Within r2SCAN + Boltzmann transport, YPd (No. 63) (remark: this method missed its lab check) is found to have a phonon-limited resistivity at 295 K (along a) of 15.2 μΩ cm, a phonon-limited resistivity at 295 K (along b) of 26.8 μΩ cm, a phonon-limited resistivity at 295 K (along c) of 10.8 μΩ cm and a phonon-limited resistivity at 295 K (averaged over directions) of 15.3 μΩ cm.
gaseous WBr⁻ (quintet, anion of: tungsten monobromide) was studied in ωB97X-D3(BJ) (remark: a ground state's spin is unsure), where its Hirshfeld charge on the W atom equals -0.59 e, its Hirshfeld charge on the Br atom equals -0.41 e, its Hirshfeld spin population on the W atom equals 3.89 and its Hirshfeld spin population on the Br atom equals 0.11.
Within r2SCAN, a C_O-Mg_Hf pair in ordered Hf0.5Zr0.5O2 (No. 7) (polar orthorhombic phase, Hf and Zr in alternate (001) planes, charge +2, at a 3-fold site of O, C1 symmetry, local vibrational mode: the 3rd highest of 3) (remark: its lab check passed, but had no case like this; may lie within the host's longitudinal optical band) is found to have an isotope shift of the harmonic wavenumber (¹³C in place of ¹²C at the defect's C) of -5.3 cm-1.
Within PBEsol on rescaled r2SCAN geometries, a freestanding [110]-oriented nanowire, 1.34 nm in diameter, of Nb (columbium) (No. 229) (36-atom repeat unit, axial transport at 300 K) (remark: not checked against measurements; functionals differ widely on its moments; the k-mesh may miscount a channel) is found to have a ballistic conductance of 11.9 G₀, a ballistic conductance per cross-sectional area of 0.674 ×10¹⁵ S/m², a ratio to the bulk's ballistic conductance per area of 0.352 and a ratio to the bulk's conductivity (at the same constant relaxation time) of 0.137.
A Ti_Si-H_i pair in 4H-carborundum (4H polytype, charge +1, Cs symmetry, local vibrational mode: the highest of 2, mainly a stretch of C-H) was studied in r2SCAN (remark: rough, as the stretch pulls hard on its neighbours), where its isotope shift of the harmonic wavenumber (D in place of the defect's H) equals -885.4 cm-1, its harmonic H/D wavenumber ratio (D in place of the defect's H) equals 1.373 and its isotope shift of the harmonic wavenumber (¹³C in place of ¹²C at a C 1.08 Å from the defect's H) equals -7.2 cm-1.
Within HSE06 ΔSCF on r2SCAN+rVV10 geometries, a surface Hf atom (bonded to 6 O, and to F of the adsorbate; 1.4 Å below the adsorbate-free surface's top heavy atom) beside intact adsorbed hexafluoroacetylacetone (enol) on amorphous HfO2 with 6.7 OH per nm² (coverage 0.84 per nm²) (remark: its lab check passed, but had no case like this; one small patch, and a learned potential made the glass; its calibration, in a metal, may not carry over; at best metastable, as a reacted form is lower; a bond of the surface opens; less sure for a transition metal in a compound) is found to have a core-level Hf 4f7/2 binding energy (from the vacuum level of the adsorbate-free surface, calibrated to one measured line) of 21.48 eV.
Within r2SCAN, Ge_Co in CoSi2 (cobalt disilicide) (No. 225) (rich limits from the elemental reference phases or the onset of spontaneous vacancy formation, neglecting secondary compound phases) (remark: not checked against measurements) is found to have a solution energy (Co-rich, Ge from bulk Ge) of 2.26 eV and a solution energy (Si-rich, Ge from bulk Ge) of 1.03 eV.
the gas-phase dissociation GaCl3(NMe3) → GaCl3 + NMe3 was studied in ωB97M-V//ωB97X-D3(BJ) (remark: not checked against measurements), where its bond dissociation energy at 0 K equals 1.67 eV.